| Crystal | System | Theory | Remark | Result |
|---|---|---|---|---|
| gaseous IrCp(C2H4)2 | name: (cyclopentadienyl)bis(ethylene)iridium | ωB97M-V//ωB97X-D3(BJ) | - | contribution of carbon 2p atomic orbitals to the molecular orbital that loses an electron on vertical ionization 74 %; contribution of iridium 5d atomic orbitals to the molecular orbital that loses an electron on vertical ionization 19 %; rms radius of the orbital vacated by ionization without geometry relaxation 2.1 angstrom |
| gaseous ZnEt2(NCMe) | name: (acetonitrile)diethylzinc | ωB97M-V//ωB97X-D3(BJ) | - | contribution of carbon 2p atomic orbitals to the molecular orbital that loses an electron on vertical ionization 79 %; contribution of hydrogen 1s atomic orbitals to the molecular orbital that loses an electron on vertical ionization 10 %; contribution of carbon 2s atomic orbitals to the molecular orbital that loses an electron on vertical ionization 6 %; proportion of the orbital losing an electron on vertical ionization that is not described by the free atoms' occupied shells 4 %; rms radius of the orbital vacated by ionization without geometry relaxation 2.3 angstrom |
| gaseous ZnH(tBu) | name: (tert-butyl)hydridozinc | ωB97M-V//ωB97X-D3(BJ) | - | contribution of carbon 2p atomic orbitals to the molecular orbital that loses an electron on vertical ionization 54 %; contribution of hydrogen 1s atomic orbitals to the molecular orbital that loses an electron on vertical ionization 35 %; proportion of the orbital losing an electron on vertical ionization that is not described by the free atoms' occupied shells 4 %; rms radius of the orbital vacated by ionization without geometry relaxation 2.0 angstrom |
| gaseous Si(allyl)Cl3 | name: (allyl)trichlorosilane | ωB97M-V//ωB97X-D3(BJ) | - | contribution of carbon 2p atomic orbitals to the molecular orbital that loses an electron on vertical ionization 85 %; contribution of chlorine 3p atomic orbitals to the molecular orbital that loses an electron on vertical ionization 6 %; rms radius of the orbital vacated by ionization without geometry relaxation 1.8 angstrom |
| gaseous CF2=CH | name: 2,2-difluorovinyl radical | ωB97M-V//ωB97X-D3(BJ) | - | contribution of carbon 2p atomic orbitals to the molecular orbital that loses an electron on vertical ionization 73 %; contribution of fluorine 2p atomic orbitals to the molecular orbital that loses an electron on vertical ionization 21 %; proportion of the orbital losing an electron on vertical ionization that is not described by the free atoms' occupied shells 6 %; rms radius of the orbital vacated by ionization without geometry relaxation 1.3 angstrom |
| gaseous GeH3(vinyl) | name: vinylgermane | ωB97M-V//ωB97X-D3(BJ) | - | contribution of carbon 2p atomic orbitals to the molecular orbital that loses an electron on vertical ionization 85 %; contribution of hydrogen 1s atomic orbitals to the molecular orbital that loses an electron on vertical ionization 10 %; rms radius of the orbital vacated by ionization without geometry relaxation 1.6 angstrom |
| gaseous ZrEtCl3 | name: trichloro(ethyl)zirconium | ωB97M-V//ωB97X-D3(BJ) | - | contribution of carbon 2p atomic orbitals to the molecular orbital that loses an electron on vertical ionization 60 %; contribution of zirconium 4d atomic orbitals to the molecular orbital that loses an electron on vertical ionization 18 %; contribution of hydrogen 1s atomic orbitals to the molecular orbital that loses an electron on vertical ionization 11 %; rms radius of the orbital vacated by ionization without geometry relaxation 1.6 angstrom |
| gaseous HfPhCl3 | name: trichloro(phenyl)hafnium | ωB97M-V//ωB97X-D3(BJ) | - | contribution of carbon 2p atomic orbitals to the molecular orbital that loses an electron on vertical ionization 93 %; rms radius of the orbital vacated by ionization without geometry relaxation 2.0 angstrom |
| gaseous AlMe(hfac) | name: (hexafluoroacetylacetonato)(methyl)aluminium | ωB97M-V//ωB97X-D3(BJ) | - | contribution of carbon 2p atomic orbitals to the molecular orbital that loses an electron on vertical ionization 69 %; contribution of oxygen 2p atomic orbitals to the molecular orbital that loses an electron on vertical ionization 21 %; contribution of fluorine 2p atomic orbitals to the molecular orbital that loses an electron on vertical ionization 5 %; proportion of the orbital losing an electron on vertical ionization that is not described by the free atoms' occupied shells 4 %; rms radius of the orbital vacated by ionization without geometry relaxation 1.9 angstrom |
| gaseous PhPO3H2 | name: phenylphosphonic acid | ωB97M-V//ωB97X-D3(BJ) | - | contribution of carbon 2p atomic orbitals to the molecular orbital that loses an electron on vertical ionization 98 %; rms radius of the orbital vacated by ionization without geometry relaxation 1.8 angstrom |
| gaseous Ir(C5Me5)(C2H4)2 | name: bis(ethylene)(pentamethylcyclopentadienyl)iridium | ωB97M-V//ωB97X-D3(BJ) | - | contribution of carbon 2p atomic orbitals to the molecular orbital that loses an electron on vertical ionization 77 %; contribution of iridium 5d atomic orbitals to the molecular orbital that loses an electron on vertical ionization 12 %; contribution of hydrogen 1s atomic orbitals to the molecular orbital that loses an electron on vertical ionization 8 %; rms radius of the orbital vacated by ionization without geometry relaxation 2.3 angstrom |
| gaseous NbEtF4 | name: ethyltetrafluoroniobium | ωB97M-V//ωB97X-D3(BJ) | - | contribution of carbon 2p atomic orbitals to the molecular orbital that loses an electron on vertical ionization 54 %; contribution of niobium 4d atomic orbitals to the molecular orbital that loses an electron on vertical ionization 21 %; contribution of hydrogen 1s atomic orbitals to the molecular orbital that loses an electron on vertical ionization 12 %; contribution of fluorine 2p atomic orbitals to the molecular orbital that loses an electron on vertical ionization 8 %; rms radius of the orbital vacated by ionization without geometry relaxation 1.7 angstrom |
| gaseous Ru(allyl)2(CO) | name: bis(allyl)(carbonyl)ruthenium | ωB97M-V//ωB97X-D3(BJ) | - | contribution of carbon 2p atomic orbitals to the molecular orbital that loses an electron on vertical ionization 77 %; contribution of ruthenium 4d atomic orbitals to the molecular orbital that loses an electron on vertical ionization 11 %; contribution of oxygen 2p atomic orbitals to the molecular orbital that loses an electron on vertical ionization 7 %; rms radius of the orbital vacated by ionization without geometry relaxation 2.2 angstrom |
| gaseous SnMe2Cl2 | name: dichlorodimethyltin | ωB97M-V//ωB97X-D3(BJ) | - | contribution of carbon 2p atomic orbitals to the molecular orbital that loses an electron on vertical ionization 48 %; contribution of chlorine 3p atomic orbitals to the molecular orbital that loses an electron on vertical ionization 39 %; contribution of tin 5p atomic orbitals to the molecular orbital that loses an electron on vertical ionization 5 %; rms radius of the orbital vacated by ionization without geometry relaxation 2.3 angstrom |
| gaseous ZnEt2(NH3) | name: amminediethylzinc | ωB97M-V//ωB97X-D3(BJ) | - | contribution of carbon 2p atomic orbitals to the molecular orbital that loses an electron on vertical ionization 79 %; contribution of hydrogen 1s atomic orbitals to the molecular orbital that loses an electron on vertical ionization 10 %; contribution of carbon 2s atomic orbitals to the molecular orbital that loses an electron on vertical ionization 6 %; proportion of the orbital losing an electron on vertical ionization that is not described by the free atoms' occupied shells 4 %; rms radius of the orbital vacated by ionization without geometry relaxation 2.3 angstrom |
| gaseous GaF3(py) | name: trifluoro(pyridine)gallium | ωB97M-V//ωB97X-D3(BJ) | - | contribution of carbon 2p atomic orbitals to the molecular orbital that loses an electron on vertical ionization 97 %; rms radius of the orbital vacated by ionization without geometry relaxation 1.7 angstrom |
| gaseous C4H2 | name: butadiyne | ωB97M-V//ωB97X-D3(BJ) | - | contribution of carbon 2p atomic orbitals to the molecular orbital that loses an electron on vertical ionization 97 %; rms radius of the orbital vacated by ionization without geometry relaxation 1.9 angstrom |
| gaseous i-C4H10 | name: isobutane | ωB97M-V//ωB97X-D3(BJ) | - | contribution of carbon 2p atomic orbitals to the molecular orbital that loses an electron on vertical ionization 62 %; contribution of hydrogen 1s atomic orbitals to the molecular orbital that loses an electron on vertical ionization 35 %; rms radius of the orbital vacated by ionization without geometry relaxation 1.7 angstrom |
| gaseous AlMe2(OSiMe3) | name: dimethyl(trimethylsiloxo)aluminium | ωB97M-V//ωB97X-D3(BJ) | - | contribution of carbon 2p atomic orbitals to the molecular orbital that loses an electron on vertical ionization 63 %; contribution of oxygen 2p atomic orbitals to the molecular orbital that loses an electron on vertical ionization 22 %; contribution of carbon 2s atomic orbitals to the molecular orbital that loses an electron on vertical ionization 5 %; contribution of hydrogen 1s atomic orbitals to the molecular orbital that loses an electron on vertical ionization 4 %; rms radius of the orbital vacated by ionization without geometry relaxation 2.4 angstrom |
| gaseous IrCp(C2H4) | name: (cyclopentadienyl)(ethylene)iridium | ωB97M-V//ωB97X-D3(BJ) | - | contribution of carbon 2p atomic orbitals to the molecular orbital that loses an electron on vertical ionization 56 %; contribution of iridium 5d atomic orbitals to the molecular orbital that loses an electron on vertical ionization 39 %; rms radius of the orbital vacated by ionization without geometry relaxation 1.9 angstrom |
| gaseous CuCp | name: (cyclopentadienyl)copper | ωB97M-V//ωB97X-D3(BJ) | - | contribution of carbon 2p atomic orbitals to the molecular orbital that loses an electron on vertical ionization 79 %; contribution of copper 3d atomic orbitals to the molecular orbital that loses an electron on vertical ionization 19 %; rms radius of the orbital vacated by ionization without geometry relaxation 1.8 angstrom |
| gaseous ZnMe(OSiMe3) | name: methyl(trimethylsiloxo)zinc | ωB97M-V//ωB97X-D3(BJ) | - | contribution of carbon 2p atomic orbitals to the molecular orbital that loses an electron on vertical ionization 43 %; contribution of oxygen 2p atomic orbitals to the molecular orbital that loses an electron on vertical ionization 41 %; contribution of hydrogen 1s atomic orbitals to the molecular orbital that loses an electron on vertical ionization 4 %; rms radius of the orbital vacated by ionization without geometry relaxation 1.9 angstrom |
| gaseous Ta(vinyl)F4 | name: tetrafluoro(vinyl)tantalum | ωB97M-V//ωB97X-D3(BJ) | - | contribution of carbon 2p atomic orbitals to the molecular orbital that loses an electron on vertical ionization 90 %; proportion of the orbital losing an electron on vertical ionization that is not described by the free atoms' occupied shells 4 %; rms radius of the orbital vacated by ionization without geometry relaxation 1.4 angstrom |
| gaseous GaMe2(OPh) | name: dimethyl(phenoxo)gallium | ωB97M-V//ωB97X-D3(BJ) | - | contribution of carbon 2p atomic orbitals to the molecular orbital that loses an electron on vertical ionization 77 %; contribution of oxygen 2p atomic orbitals to the molecular orbital that loses an electron on vertical ionization 20 %; rms radius of the orbital vacated by ionization without geometry relaxation 2.0 angstrom |
| gaseous Al(nPr)Cl2 | name: dichloro(propyl)aluminium | ωB97M-V//ωB97X-D3(BJ) | - | contribution of carbon 2p atomic orbitals to the molecular orbital that loses an electron on vertical ionization 55 %; contribution of chlorine 3p atomic orbitals to the molecular orbital that loses an electron on vertical ionization 22 %; contribution of hydrogen 1s atomic orbitals to the molecular orbital that loses an electron on vertical ionization 12 %; contribution of aluminum 3s atomic orbitals to the molecular orbital that loses an electron on vertical ionization 4 %; rms radius of the orbital vacated by ionization without geometry relaxation 2.0 angstrom |
| gaseous AlMe3(CO) | name: carbonyltrimethylaluminium | ωB97M-V//ωB97X-D3(BJ) | - | contribution of carbon 2p atomic orbitals to the molecular orbital that loses an electron on vertical ionization 77 %; contribution of aluminum 3p atomic orbitals to the molecular orbital that loses an electron on vertical ionization 9 %; contribution of hydrogen 1s atomic orbitals to the molecular orbital that loses an electron on vertical ionization 6 %; contribution of carbon 2s atomic orbitals to the molecular orbital that loses an electron on vertical ionization 5 %; rms radius of the orbital vacated by ionization without geometry relaxation 1.9 angstrom |
| gaseous PdCpF | name: (cyclopentadienyl)fluoropalladium | ωB97M-V//ωB97X-D3(BJ) | a ground state's spin is unsure | contribution of carbon 2p atomic orbitals to the molecular orbital that loses an electron on vertical ionization 51 %; contribution of palladium 4d atomic orbitals to the molecular orbital that loses an electron on vertical ionization 36 %; contribution of fluorine 2p atomic orbitals to the molecular orbital that loses an electron on vertical ionization 8 %; rms radius of the orbital vacated by ionization without geometry relaxation 1.9 angstrom |
| gaseous Ir(EtCp)(CO)2 | name: dicarbonyl(ethylcyclopentadienyl)iridium | ωB97M-V//ωB97X-D3(BJ) | - | contribution of carbon 2p atomic orbitals to the molecular orbital that loses an electron on vertical ionization 57 %; contribution of iridium 5d atomic orbitals to the molecular orbital that loses an electron on vertical ionization 25 %; contribution of oxygen 2p atomic orbitals to the molecular orbital that loses an electron on vertical ionization 13 %; rms radius of the orbital vacated by ionization without geometry relaxation 2.2 angstrom |
| gaseous BH2(iPr) | name: isopropylborane | ωB97M-V//ωB97X-D3(BJ) | - | contribution of carbon 2p atomic orbitals to the molecular orbital that loses an electron on vertical ionization 48 %; contribution of hydrogen 1s atomic orbitals to the molecular orbital that loses an electron on vertical ionization 30 %; contribution of boron 2p atomic orbitals to the molecular orbital that loses an electron on vertical ionization 17 %; rms radius of the orbital vacated by ionization without geometry relaxation 1.7 angstrom |
| gaseous GaMe3(NH3) | name: amminetrimethylgallium | ωB97M-V//ωB97X-D3(BJ) | - | contribution of carbon 2p atomic orbitals to the molecular orbital that loses an electron on vertical ionization 75 %; contribution of gallium 4p atomic orbitals to the molecular orbital that loses an electron on vertical ionization 10 %; contribution of hydrogen 1s atomic orbitals to the molecular orbital that loses an electron on vertical ionization 7 %; contribution of carbon 2s atomic orbitals to the molecular orbital that loses an electron on vertical ionization 5 %; rms radius of the orbital vacated by ionization without geometry relaxation 1.9 angstrom |
| gaseous C2H3Cl | name: chloroethylene | ωB97M-V//ωB97X-D3(BJ) | - | contribution of carbon 2p atomic orbitals to the molecular orbital that loses an electron on vertical ionization 61 %; contribution of chlorine 3p atomic orbitals to the molecular orbital that loses an electron on vertical ionization 36 %; rms radius of the orbital vacated by ionization without geometry relaxation 1.6 angstrom |
| gaseous c-C6H12 | name: cyclohexane | ωB97M-V//ωB97X-D3(BJ) | - | contribution of carbon 2p atomic orbitals to the molecular orbital that loses an electron on vertical ionization 73 %; contribution of hydrogen 1s atomic orbitals to the molecular orbital that loses an electron on vertical ionization 26 %; rms radius of the orbital vacated by ionization without geometry relaxation 2.0 angstrom |